Computed values

Task: estimate the transition-state theory on ωB97M-V//r2SCAN+rVV10 result for the reaction [C6H5O]* + MoO2Cl2 → Cl* + [C6H5O]MoO2Cl at a full inhibitor layer of phenol (bound by phenol + OH* → C6H5O* + H2O; 4.1 per nm²), less one molecule per cell, on amorphous SiO2 with 4.1 OH/nm² (supercell area 1.45 nm², p_gas = 10 Pa) (remark: not checked against measurements; one patch of a glass that a learned potential made; the slab has a lower form; with estimated vibrations).
Answer: log10 of the surface reaction rate constant relative to the adsorbed state, k in s⁻¹, T = 400 °C -1.5

Task: estimate the transition-state theory on rev-vdW-DF2//r2SCAN+rVV10 result for the reaction CCTBA → Co2(CO)6* + C6H10* (CCTBA = dicobalt hexacarbonyl tert-butylacetylene) at a full inhibitor layer of butanethiol (bound by BuSH → C4H9S* + ½ H2; 5.6 per nm²) on clean (100) surface of TiN (supercell area 1.78 nm², p_gas = 10 Pa) (remark: not checked against measurements; a structure isn't fully relaxed; a surface atom is drawn up, over an unknown barrier; from a constrained structure, not a true saddle; its electronic state is in doubt; the reference layer relaxed to a lower form; with estimated vibrations).
Answer: log10 of the surface reaction rate constant relative to the adsorbed state, k in s⁻¹, T = 250 °C -54.1

Q: What does transition-state theory on optB88-vdW//r2SCAN+rVV10 give for the reaction O-H* + Hf(MeCp)2Me2 → O-Hf(MeCp)2Me* + CH4 (Hf(MeCp)2Me2 = dimethylbis(methylcyclopentadienyl)hafnium) at a full inhibitor layer of acetylacetone (enol) (bound by Hacac + OH* → C5H7O2* + H2O; 3.3 per nm²) on amorphous HfO2 with 6.7 OH per nm² (1.19 nm² cell, gas at 10 Pa) (remark: not checked against measurements; from a constrained structure, not a true saddle; one patch of a glass that a learned potential made; with estimated vibrations)?
A: The log10 of the surface reaction rate constant relative to the adsorbed state, k in s⁻¹, T = 250 °C is -23.5.

Task: estimate the transition-state theory on rev-vdW-DF2//r2SCAN+rVV10 result for the reaction [C5H4N]* + Ru(chd)(CO)3 → [C5H4N]Ru(chd)(CO)2* + CO (Ru(chd)(CO)3 = tricarbonyl(1,3-cyclohexadiene)ruthenium) at a full inhibitor layer of pyridine (bound by pyridine → C5H4N* + ½ H2; 4.7 per nm²), less one molecule per cell, on Cu (111), bare (supercell area 1.48 nm², p_gas = 10 Pa) (remark: not checked against measurements; from a constrained structure, not a true saddle; with estimated vibrations).
Answer: log10 of the surface reaction rate constant relative to the adsorbed state, k in s⁻¹, T = 250 °C -18.1